When Ga (A11, Cmce) is measured, a = 4.52 Å (293 K, on the paper's own axes). When unstrained Ga (complex, Cmce) is measured, the density is 5.91 g/cm³ (298 K). Calculations on elemental gallium-I ((100) in-plane biaxial strain of +2.4%) with PBE yield a cell length a of 4.505 Å, a b of 7.944 Å, a unit cell dimension c of 4.685 Å, a volumetric mass density of 5.524 g/cm3, an average nearest-neighbor distance of 2.576 Å and a shortest Ga–X distance (X in the first shell) of 2.576 Å.
Calculations on a 2D sheet of ScTeCl with r²SCAN yield a cell length a of 4.479 Å, an average nearest-neighbor distance of 2.453 Å, a distance between the outermost atomic planes of 5.942 Å, a shortest Sc–X distance (X in the first shell) of 2.264 Å and a d_max from Sc to its first coordination shell of 2.264 Å.